Calculated properties

At the GGA-PBEsol level, the Ca_Sr defect (14-fold site) in Sr9Sn3O2 (P-3m1) (3.7% Ca) shows a calculated gap between filled and empty levels of 0.000 eV.
At the HSE level, Se substituting for As (7-fold site) in Zr2TiPd2Ni2As4 (P1) (1 in 12) shows a calculated gap between filled and empty levels of 0.000 eV.
At the LAK level, the Re_Ga defect (site 2 of 2) in γ-GaSe (25% Re) shows a calculated gap between filled and empty levels of 0.000 eV.
According to LDA, GeCu2O4 (C2/c) has a calculated gap between filled and empty levels of 0.000 eV.
According to DD-r²SCANH, As substituting for O (site 2 of 3) in Ca3TeO6 (P21/c) (1 in 24) has a calculated gap between filled and empty levels of 2.951 eV, a net spin moment of the cell of 1 μB and a largest spin moment on one atom of 0.443 μB.
At the GGA-PBEsol level, the V_P[0] defect (site 2 of 3) in In7NP6 (Imm2) (28-atom cell) shows a calculated gap between filled and empty levels of 0.000 eV.
According to DSH, the Cr_Ta defect in baddeleyite-type TaNO (1 in 8) has a calculated gap between filled and empty levels of 0.493 eV, a net spin moment of the cell of 1 μB and a largest spin moment on one atom of 2.067 μB.
At the TPSS level, fischesserite (Ag3AuSe2) shows a calculated gap between filled and empty levels of 0.091 eV.
At the HSE level, the Mn_Po[0] defect in Ba2PoMnO6 (Fm-3m) (40-atom cell) (remark: not the ground state; doubtful: the moment doesn't fit the electron count, so bands are partly filled on this k-mesh) shows a calculated gap between filled and empty levels of 0.000 eV, a net spin moment of the cell of 16.25 μB and a largest spin moment on one atom of 3.616 μB.
At the evGW@r²SCAN level, a neutral H vacancy (site 1 of 2) in α-CaB2H8 (Fddd) (44-atom cell) shows a calculated gap between filled and empty levels of 5.149 eV.
At the HSE level, the N_O defect (site 5 of 6) in Sr4Hf3TiO12 (P-1) (1 in 24) shows a calculated gap between filled and empty levels of 2.319 eV, a net spin moment of the cell of 1 μB and a largest spin moment on one atom of 0.698 μB.
According to mBJ, the Sn_As defect in Ca2AsI (P3m1) (11.1% Sn) has a calculated gap between filled and empty levels of 0.931 eV.